Simulation summary

GAM predicts that neutral Va_{Ge} in SnZrGe2O7 (space group C2) (33-atom cell) has a calculated widest gap near the Fermi level of 2.117 eV and a calculated gap between filled and empty levels of 2.117 eV. GAM gives Ba_{Cs} (site 2 of 2) in CsFeF4 (space group P4/nmm) (1 in 4) (remark: not the ground state; doubtful: the cell's symmetry or starting geometry may have kept it from a lower structure) a calculated widest gap near the Fermi level of 1.354 eV and a calculated gap between filled and empty levels of 0.000 eV. PBEsol gives BaSi2-type strontium digermanide a calculated widest gap near the Fermi level of 0.272 eV and a calculated gap between filled and empty levels of 0.272 eV. HSE06 predicts that dicalcium manganate (space group Cmce) (remark: not the ground state) has a calculated widest gap near the Fermi level of 1.904 eV, a calculated gap between filled and empty levels of 1.904 eV and a largest spin moment on one atom of 2.865 μB. When Ca2MnO4 (K2NiF4 type) is measured, the ordered moment is 2 μB (for Mn, neutron diffraction).